Simulation summary

Q: What does DFT-r2SCAN give for tetragonal Au2CuV in P4/mmm?
A: The D(E_F) with spin-orbit interaction is 0.37 per eV per atom.

Task: estimate the DFT-r2SCAN result for Ba2Au4AlSi3 in P-4m2.
Answer: D(E_F) with spin-orbit interaction 0.38 per eV per atom

Q: What does DFT-r2SCAN give for orthorhombic Au5InZn in Cmcm?
A: The D(E_F) with spin-orbit interaction is 0.26 per eV per atom.

Task: estimate the r²SCAN+rVV10 result for orthorhombic Cs2MnTe3 in Cmcm.
Answer: D(E_F) with spin-orbit interaction 0.51 per eV per atom

Task: estimate the DFT-r2SCAN result for monoclinic Na2NbO6Re in P2_1/c.
Answer: D(E_F) with spin-orbit interaction 0.24 per eV per atom

Q: What does DFT-r2SCAN give for orthorhombic Ge4Hf2Ni4Ti in Immm?
A: The D(E_F) with spin-orbit interaction is 0.28 per eV per atom.

Q: What does DFT-r2SCAN give for tetragonal Cu2F8HgNa in I422?
A: The D(E_F) with spin-orbit interaction is 0.45 per eV per atom.

Q: What does DFT-r2SCAN give for orthorhombic CFe2HfSi in Cmcm?
A: The D(E_F) with spin-orbit interaction is 0.34 per eV per atom and the E_coh with spin-orbit coupling is 5.90 eV/atom.

Task: estimate the r²SCAN+rVV10 result for tetragonal ordered LaBiTe0.5Se0.5 in P4mm.
Answer: D(E_F) with spin-orbit interaction 0.11 per eV per atom

Task: estimate the DFT-r2SCAN result for triclinic Ag5Te4 in P-1.
Answer: D(E_F) with spin-orbit interaction 0.31 per eV per atom

Q: What does DFT-r2SCAN give for tetragonal In3IrY4 in P4/mmm?
A: The D(E_F) with spin-orbit interaction is 0.48 per eV per atom.

Q: What does r²SCAN+rVV10 give for monoclinic BiSbSn4Te2 in P2/m?
A: The D(E_F) with spin-orbit interaction is 0.53 per eV per atom.